amorphous In-Zn oxide (In:Zn = 1:1), O atom (bonded to 3 In and 1 Zn at 1.95 to 2.31 Å), defect-free, quenched sample 3; LAK on r2SCAN geometries (remark: such values missed their lab check; a learned potential made the glass); ¹⁷O quadrupole coupling C_Q (eQV_zz/h): 1.83 MHz
amorphous In-Ga-Zn oxide (In:Ga:Zn = 2:1:2), O atom (bonded to 2 In and 1 Ga at 1.90 to 2.11 Å), defect-free, quenched sample 2; HSE06 on r2SCAN geometries (remark: such values missed their lab check; a learned potential made the glass); ¹⁷O quadrupole coupling C_Q (eQV_zz/h): 5.37 MHz
a-InGaZnO₄ at a low density of 5.24 g/cm³, O atom (bonded to 2 In, 1 Ga and 1 Zn; 3.18 Å from the defect) at an O vacancy (charge 0; the missing O was bonded to 2 In and 2 Zn; nearest metals In at 1.7 Å, Zn at 1.9 Å, In at 2.1 Å, Zn at 2.1 Å and Ga at 3.4 Å); LAK on r2SCAN geometries (remark: such values missed their lab check; a learned potential made the glass); ¹⁷O quadrupole coupling C_Q (eQV_zz/h): -2.71 MHz
non-crystalline In–Ga–Zn oxide with [In]:[Ga]:[Zn] = 4:2:3, O atom (bonded to 3 In and 1 Ga; 3.94 Å from the defect) (the lower in coupling of 2 such) at an O vacancy holding two H (charge +2; as one H on metal and a hydroxyl; the missing O was bonded to 4 In; nearest metals In at 2.1 Å, In at 2.3 Å, In at 2.6 Å, In at 2.6 Å and In at 3.3 Å); LAK on r2SCAN geometries (remark: such values missed their lab check; a learned potential made the glass); ¹⁷O quadrupole coupling C_Q (eQV_zz/h): -1.72 MHz